CCSD(T)//PBE0-D3(BJ) run on the gas-phase reaction BiH2(NHtBu) → BiH2(NH2) + Me2C=CH2 (remark: not checked against measurements) finished: enthalpy of activation at 298 K (one step) = 249.4 kJ mol⁻¹
transition-state theory on r²SCAN+rVV10 run on W(110) (clean surface), reaction [C6H5N]H* + HfCp2Cl2 → [C6H5N]Hf(C5H5)2Cl* + HCl (HfCp2Cl2 = dichlorobis(cyclopentadienyl)hafnium) at a full inhibitor layer of aniline (bound by aniline → C6H6N* + ½ H2; 2.0 per nm²), 1.48 nm² cell, gas at 10 Pa (remark: not checked against measurements; from a constrained structure, not a true saddle; with estimated vibrations) finished: log10 of the net turnover frequency in s⁻¹ at 150 °C, neglecting competing reactions = -1.1, log10 of the net turnover frequency in s⁻¹ at 250 °C, neglecting competing reactions = -1.3, log10 of the net turnover frequency in s⁻¹ at 350 °C, neglecting competing reactions = -1.3
r²SCAN run on amorphous In-Ga oxide (In:Ga = 1:2), In atom (neighbours O at 2.06, 2.09, 2.10, 2.14 and 2.22 Å; nearest metal Ga at 3.13 Å; 2.52 Å from the defect) at interstitial H (charge 0; as H on metal; nearest metals Ga at 2.1 Å, Ga at 2.5 Å, In at 2.5 Å, Ga at 2.6 Å and Ga at 3.1 Å) (remark: a learned potential made the glass; this form is never the stable one in HSE06) finished: s-projected atomic spin population (PAW sphere) = -0.004 electrons, np↑ − np↓ within the atomic PAW sphere = -0.004 electrons, d spin density integrated over the atom's PAW sphere = 0.001 electrons
r²SCAN run on interstitial H in amorphous In-Ga-Zn oxide (In:Ga:Zn = 3:2:1), charge -1, as a hydroxyl whose O is bonded to Ga at 1.88 Å, In at 2.42 Å, with the next O 2.04 Å from H (remark: a learned potential made the glass; this method's wavenumbers just missed their lab check) finished: harmonic wavenumber of the O–H stretching mode = 3608 cm^-1, O–H bond distance = 0.972 angstrom, Bader charge of the hydrogen atom = 0.58 e
LAK ΔSCF on r²SCAN geometries run on non-crystalline In–Ga–Zn oxide with [In]:[Ga]:[Zn] = 5:1:3, In atom (with a share of the trapped electrons; neighbours O at 2.10, 2.37 and 2.41 Å; nearest metal In at 3.01 Å; 1.69 Å from the defect) at an O vacancy (charge 0; the missing O was bonded to 3 In and 1 Zn; nearest metals In at 1.7 Å, In at 1.9 Å, Zn at 2.2 Å, In at 2.7 Å and In at 3.5 Å) (remark: not checked against measurements; a learned potential made the glass) finished: In 3d XPS binding energy shift vs. the mean over In atoms in the defect-free film = 0.00 eV
ωB97M(2)//PBE0-D3(BJ) run on gas-phase reaction RuHF2 → RuF + HF (remark: not checked against measurements; the saddle lies below the separated products) finished: enthalpy of activation at 298 K (one step) = 148.8 kJ mol⁻¹
r²SCAN run on scandium-doped wurtzite GaN (8.33% of cation sites), (0001) film at -1% biaxial strain, one quasi-random Ga44Sc4N48 cell (remark: not checked against measurements) finished: a = 3.180 angstrom, c lattice parameter = 5.230 angstrom
r²SCAN run on silver [Fm-3m, #225], Mo on Ag's site at the coherent twin boundary on (111) finished: magnetic moment of Mo at the site nearest the fault plane = 2.96 Bohr magnetons, magnetic moment of Mo far from the fault = 2.92 Bohr magnetons
CCSD(T)//ωB97X-D3(BJ) run on gas-phase reaction MoF6 + H2O2 → Mo(OOH)F5 + HF (remark: the same calculation in ωB97M-V missed its lab check on transition metals' reaction enthalpies) finished: reaction enthalpy ΔHr (298 K) = -11.2 kJ mol⁻¹
transition-state theory on r²SCAN+rVV10 run on organosilicate glass (SiCOH) with one methyl group to three Si (modelled as Si30C10O55H30), one HF molecule, at one cell's bottleneck, centred 1.83 Å from the nearest atom of the undisturbed glass, closest contact F to H 2.10 Å (remark: not checked against measurements; the glass is a bond-switching model; the gas only turns or shifts at the saddle; a lower path may be missing; uncertain by an order of magnitude or more; a real film may be far more permeable) finished: log10 P at 200 °C for that cell (dilute-gas permeability P in mol/(m·s·Pa)) = -12.8, log10 P at 400 °C for that cell (dilute-gas permeability P in mol/(m·s·Pa)) = -13.0
scalar-relativistic PBE0 run on isolated S⁰–Mo⁰ atom pair, lowest electronic state found, spin-unrestricted (remark: unlike r2SCAN's) finished: N↑ − N↓ at 1.4 Å separation = 2, N↑ − N↓ at 1.5 Å separation = 2, N↑ − N↓ at 1.6 Å separation = 2
r²SCAN+rVV10 run on free-standing wz-ZnO(0001) (bulk space group P6_3mc, thickness of 2 cation layers), 2×2 cell, with 2 × (F⁻ added on the positive face and H⁺ added on the negative face) per 36 Å² cell (remark: not checked against measurements) finished: mean cation–F bond length for 3-coordinate F on the positively polarized surface = 2.14 angstrom, ⟨q_Bader⟩ of F_3c at the positive polar surface = -0.77 e, mean cation–O bond length for 4-coordinate O on the positively polarized surface = 1.98 angstrom, ⟨q_Bader⟩ of O_4c at the positive polar surface = -1.25 e
ωB97M-V/SMD//B3LYP-D4 run on scission of the Si-N bond of Si(NHSiH3)2(NH2)-NH2 (a Si3N4 model cluster) by OH⁻ in aqueous solution, 3 further explicit waters, etchant at 1 mol/L, associative path (remark: this method missed its lab check; in ωB97M-V/SMD it lies below a neighboring minimum, so is no barrier from that side) finished: ΔG of TS2 vs. separated reactants (H transfer, 25 °C) = 38.5 kJ mol⁻¹, Gibbs free energy of TS3 (Si-N bond cleavage) relative to the separated reactants at 25 °C = 12.3 kJ mol⁻¹
ωB97M-V//ωB97X-D3(BJ) run on gas-phase dissociative electron attachment e⁻ + InCl3(NMe3) → InCl2(NMe3)⁻ + Cl (remark: not checked against measurements) finished: thermodynamic threshold energy at 0 K = 1.50 eV
scalar-relativistic r²SCAN run on isolated N⁰–Ga⁰ atom pair, lowest electronic state found, relative to the separate atoms (remark: not checked against measurements) finished: V(r = 0.4 Å) = 860.4 eV, V(r = 0.45 Å) = 602.8 eV, V(r = 0.5 Å) = 430.6 eV, V(r = 0.6 Å) = 233.1 eV, V(r = 0.7 Å) = 134.8 eV, V(r = 0.8 Å) = 80.94 eV
HSE06 run on self-trapped holes (a peroxide at charge +2) in amorphous In-Ga oxide (In:Ga = 1:1), on atoms within a few Å of an O site at the top of the valence band, originally bonded to Ga at 1.91 Å, In at 2.04 Å, In at 2.13 Å (remark: a learned potential made the glass; not checked against measurements, and a related check on crystals missed; a single hole may be bound too weakly; one site in one model) finished: effective correlation energy U = -0.27 eV